Simulation summary

Within r2SCAN+U+rVV10, V$_3$SBr$_7$ in Cm is found to have a m$_e$* along b of 7.7 m₀, a m$_e$* along a of 7.8 m₀ and a m$_e$* along c of 25 m₀.